Computed values

## Ba3Sr5S8 (space group Amm2)
rSCAN results
calculated band gap: 2.25 eV

## monoclinic Ni5Cu6 (space group C2/m), (1 0 0) slab, 12.2 Å thin film
DFT-PBEsol results
calculated band gap: 0.00 eV

## orthorhombic WCoPt2 (space group Cmcm)
PBEsol+DMFT results
calculated band gap: 0.00 eV

## tetragonal Zr3Fe2Cu (space group P4/mmm), (1 1 0) slab, 8.8 Å thin film
SCAN+rVV10 results
calculated band gap: 0.00 eV

## cubic AgAl (space group Fd-3m), (0 0 1) slab, 10.0 Å thin film
HISS results
calculated band gap: 0.00 eV

## trigonal CsSnSbBr6 (space group P312), (11-20) slab, 7.4 Å thin film
N12-SX results
calculated band gap: 3.71 eV

## LiAg2VS3Se (space group Cm)
DFT-r2SCAN results
calculated band gap: 0.81 eV

## tetragonal ordered YIn0.75Ga0.25Al2 (space group I4/mmm)
DFT-HSE06 results
calculated band gap: 0.00 eV